RbLaSe2 (R-3m), (11-20) surface, 13.2 Å film by HSE -> calculated band gap 2.83 eV
MoAs2 (Cmc21, #36), (010) slab, film thickness 11.7 Å by r²SCAN -> mean distance to the nearest neighbour 2.473 Å, distance between the film's outermost nuclei 10.71 Å, shortest distance between two atoms 2.383 Å
Zn6Se4TeS (C222, #21) by GGA-PBEsol (remark: doubtful) -> static dielectric constant 10.5
hexagonal GaInO3 (P63/mmc, #194), Lu incorporated on the In sublattice (Lu_In), on 1 of 6 sublattice sites by HSE -> calculated widest gap near the Fermi level 3.474 eV, calculated gap between filled and empty levels 3.474 eV; vs lab value: undoped GaInO3 (β-Ga2O3 type, C2/m): band gap = 3.3 eV (approximate)